Calculated properties

According to r2SCAN+rVV10, a surface O atom (bonded to 3 Ga, and to Al of the adsorbate; 0.1 Å above the adsorbate-free surface's top heavy atom) beside reacted AlMe2(OiPr) (split into C4H10AlO (on Ga and O) and CH3 (on Ga)) on clean β-Ga₂O₃(010) surface (coverage 0.73 per nm²) (remark: the surface is metastable, as it has a lower form; other products may be lower) has an O-Ga bond length (min) of 1.84 Å, a largest bonded O–Ga distance of 2.25 Å and a surface–adsorbate O–Al bond length of 2.09 Å.